r2SCAN+D3(BJ) predicts that HfRuI2Br4 [C2/m] (remark: doubtful: the cell and its end members may not have kept one structure) has an energy of mixing from HfRuI6 and HfRuBr6 in the P-31m structure of 3.076 meV/atom.